compound & theory & shortest bond from adsorbate F to surface Zr [Å] & longest C-H bond length within the adsorbate [Å] & C-F bond length within the adsorbate [Å] \\
\hline
adsorbed CH3F on ZrSi2(021) (axes c < a < b) with Si termination & rev-vdW-DF2 & 2.55 & 1.10 & 1.43 \\